Compound	Space group	Functional	Magnetic moment [μB/atom]
MgCdS2	#19	r2SCAN+rVV10	0.0
Sr3P2 (strontium phosphide)	#206	r2SCAN	0.0
PdGaF7	#15	r2SCAN+rVV10	0.0
CaLaTh2N4	#10	r2SCAN	0.0
CaZn2As2	#164	r2SCAN+rVV10	0.0
LuCl2	#194	r2SCAN+D4	0.0
BaZn3O4	#11	HSEsol	0.0
KGa2AsS2	P-4m2	r2SCAN+rVV10	0.0
Li6TlSn8Br24	P-1	HSEsol	0.0
Mg3Nb6O11	#164	r2SCAN0	0.0
TaFeGe	Pnma	r2SCAN	0.0
BaSi2S5	#121	r2SCAN	0.0